monoclinic SRO in No. 8, (201̄)-oriented surface, outermost layer Sr, subsurface O, from the bulk band edges / HSE / E_vac − E_CBM: 1.95 eV
cubic Lu₂CdS₄ (lutetium cadmium sulfide) in No. 227, (100)-oriented surface, outermost layer a half layer of Cd, subsurface 2 S, from the bulk band edges / r²SCAN / E_vac − E_CBM: 4.47 eV
SrVO3 in P21/m, (010) surface, ending in SrVO3 over SrVO3, from the bulk band edges / HSE / E_vac − E_CBM: 2.07 eV
monoclinic Rb₃BAs₂ in No. 15, (110)-oriented surface, outermost layer RbAs, subsurface Rb, from the bulk band edges / r2SCAN+rVV10 / E_vac − E_CBM: 1.22 eV